Calculated properties

formula & symmetry & system & functional & result \\
\hline
V$_3$RuCo$_2$Si$_3$ & Imm2, no. 44 & +1.2% equibiaxial strain in (001) & PW91 & DOS within ~0.2 eV of E$_F$ 0.534 states/eV per atom \\
NaLiSe$_2$ & P6$_3$/mmc, no. 194 & - & DFT (r2SCAN) & unit-cell edge length a 4.488 Å; c-axis lattice parameter 10.22 Å; D$_{calc}$ 3.498 g/cm^3; mean NN distance 2.681 Å \\
Sr$_2$AlTaO$_6$ (strontium aluminum tantalate) & P4/mmm, no. 123 & +0.75% equibiaxial strain in (110) & DFT (r2SCAN) & cell volume per atom 12.2 Å3/atom \\
chalcopyrite lithium indium telluride & I$\bar{4}$2d, no. 122 & - & revPBE & cell volume per atom 35.1 Å3/atom \\
Ti$_3$VO$_8$ & C2/m, no. 12 & [010]–[100] shear strain: +1.8% & DFT-PBE & mean NN distance 1.940 Å; min. V–1NN distance 1.916 Å; d$_{max}$ from V to its first coordination shell 1.963 Å \\
Ni2SeO & P4/mmm & at 2.5 GPa & LAK & DOS within ~0.2 eV of E$_F$ 0.245 states/eV per atom; average v$_F$ 5.362 10⁵ m/s; spin polarisation near the Fermi level -37.51 %; largest local spin magnetic moment μ$_{spin}$ 1.591 Bohr magnetons \\
Al$_2$AsSb & C222, no. 21 & uniaxial [100] strain of -4.5% & PET-OMat-S (machine-learned potential) & cell volume per atom 26.3 Å3/atom \\
Cu$_{15}$Al$_4$ & P4/mmm, no. 123 & +3% equibiaxial strain in (001) & DFT (r2SCAN) & unit-cell edge length a 3.721 Å; c-axis lattice parameter 17.11 Å; D$_{calc}$ 7.439 g/cm^3; mean NN distance 2.517 Å; min. Cu–1NN distance 2.401 Å; d$_{max}$ from Cu to its first coordination shell 2.631 Å \\